PET-OMat-S (machine-learned potential) run on In4TiAlAs5P in Cm finished: lowest optical phonon at the zone centre (negative if imaginary) = 42.72 cm⁻¹
MACE-MPA-0 (machine-learned potential) run on CaSnZr2O6 in P4/mmm finished: lowest optical phonon at the zone centre (negative if imaginary) = -175.4 cm⁻¹
PBE+rVV10L run on Cs2PdC2 in P-3m1 finished: lowest optical phonon at the zone centre (negative if imaginary) = 26.58 cm⁻¹
DFT (LDA) run on BN in Fmm2 finished: lowest optical phonon at the zone centre (negative if imaginary) = 757.0 cm⁻¹
DFT-PBEsol run on hafnium germanate in Pmmn finished: lowest optical phonon at the zone centre (negative if imaginary) = -138.9 cm⁻¹
WC run on zinc-blende ZnS, (111) plane strained biaxially by +2% finished: lowest optical phonon at the zone centre (negative if imaginary) = 275.2 cm⁻¹
SevenNet-l3i5 (machine-learned potential) run on AlInCu2 in P2/m (remark: doubtful: it relaxed to a cell whose proportions differ from the given one's by over 8%) finished: lowest optical phonon at the zone centre (negative if imaginary) = -58.34 cm⁻¹
DFT-PBEsol run on tetragonal chalcocite (copper(I) sulfide), uniaxial strain ε = +1% along [110] finished: lowest optical phonon at the zone centre (negative if imaginary) = 53.67 cm⁻¹
EAM (force field) run on PtAgCu3 in R3m finished: lowest optical phonon at the zone centre (negative if imaginary) = 41.41 cm⁻¹
GFN1-xTB (tight binding) run on SnSiGe2 in P-4m2, uniaxial strain ε = +2.4% along [001] finished: lowest optical phonon at the zone centre (negative if imaginary) = 29.90 cm⁻¹
DFT-PBE run on Cu2O in Pn-3m, +4.5% biaxial strain in the (001) plane, other dimensions held finished: lowest optical phonon at the zone centre (negative if imaginary) = 66.83 cm⁻¹
Stillinger-Weber (force field) run on CdHgTe2 in P3m1, +2% biaxial strain in the (0001) plane, other dimensions held finished: lowest optical phonon at the zone centre (negative if imaginary) = 45.05 cm⁻¹
DFT-PBE run on GaInAsSb in R3m finished: lowest optical phonon at the zone centre (negative if imaginary) = 43.28 cm⁻¹
optB88-vdW run on TiNbAl2 in Fm-3m finished: lowest optical phonon at the zone centre (negative if imaginary) = 141.8 cm⁻¹
PBE+D3(BJ) run on GaAlAsSb in P3m1, uniaxial strain ε = +1.6% along [0001] finished: lowest optical phonon at the zone centre (negative if imaginary) = 50.38 cm⁻¹
PET-MAD-S 1.6 (machine-learned potential) run on Ge5Si in Imm2, uniaxial strain ε = -3% along [100] finished: lowest optical phonon at the zone centre (negative if imaginary) = 81.06 cm⁻¹
DFT-PBE run on A-type Y2O3 in P-3m1, at 2.5 GPa finished: lowest optical phonon at the zone centre (negative if imaginary) = 137.0 cm⁻¹, mean electronic relative permittivity = 4.435 [measured: Y2O3 (Ia-3) at ambient pressure: electronic permittivity 3.64]
Tersoff (force field) run on SiGe7 in Pmm2 finished: lowest optical phonon at the zone centre (negative if imaginary) = 109.7 cm⁻¹
PET-OMat-S (machine-learned potential) run on Cd2GaTaP4 in Pmm2, with the lattice vectors of Cd2GaTaAs4 finished: lowest optical phonon at the zone centre (negative if imaginary) = 51.98 cm⁻¹
SevenNet-0 (machine-learned potential) run on Ge11C in P3m1 finished: lowest optical phonon at the zone centre (negative if imaginary) = 30.30 cm⁻¹
DFT-PBE run on HgZnSSe in R3m, (0001) plane strained biaxially by +3%, remaining dimensions unchanged finished: lowest optical phonon at the zone centre (negative if imaginary) = 38.25 cm⁻¹
AM05 run on NaCu2Br3 in Cmcm finished: lowest optical phonon at the zone centre (negative if imaginary) = -54.34 cm⁻¹
PET-OMat-S (machine-learned potential) run on Pb3Ge3WO12 in R3 finished: lowest optical phonon at the zone centre (negative if imaginary) = 54.14 cm⁻¹
SevenNet-l3i5 (machine-learned potential) run on MnCoPt3Ni3 in P-4m2 finished: lowest optical phonon at the zone centre (negative if imaginary) = 84.77 cm⁻¹
DFT-PBEsol run on bismuth antimonide in R3m, uniaxial strain ε = +3% along [0001] finished: lowest optical phonon at the zone centre (negative if imaginary) = 96.21 cm⁻¹
DFT (r2SCAN) run on Ge2SSe3 in C2, uniaxial strain ε = +1.6% along [001] finished: lowest optical phonon at the zone centre (negative if imaginary) = 58.50 cm⁻¹, mean electronic relative permittivity = 6.129, long-wavelength refractive index (mean over directions) = 2.476
DFT (LDA) run on HfZrS2Se2 in Pm finished: lowest optical phonon at the zone centre (negative if imaginary) = 66.95 cm⁻¹
SevenNet-0+D3(BJ) (machine-learned potential) run on indium monosulfide in C2/m finished: lowest optical phonon at the zone centre (negative if imaginary) = 41.59 cm⁻¹
MACE-MPA-0 (machine-learned potential) run on AuGaS2 in P3m1 finished: lowest optical phonon at the zone centre (negative if imaginary) = 24.31 cm⁻¹
PET-MAD-S 1.6+D3(BJ) (machine-learned potential) run on TlGa3AlN5 in R3m finished: lowest optical phonon at the zone centre (negative if imaginary) = 51.29 cm⁻¹
MACE-MPA-0 (machine-learned potential) run on Ga5ScN6 in R3 finished: lowest optical phonon at the zone centre (negative if imaginary) = 134.3 cm⁻¹
PET-OMat-S+D3(BJ) (machine-learned potential) run on RbYOTe in Pmm2, -0.75% biaxial strain in the (001) plane finished: lowest optical phonon at the zone centre (negative if imaginary) = 50.70 cm⁻¹